Calculated properties

With mBEEF, we obtain for Si7C (P-4m2) (-2.4% biaxial strain in the (110) plane) a V/N of 16.6 Å³/atom.
With DFT (r2SCAN), we obtain for CaCu2GaAl (I-4m2) a V/N of 17.5 Å³/atom.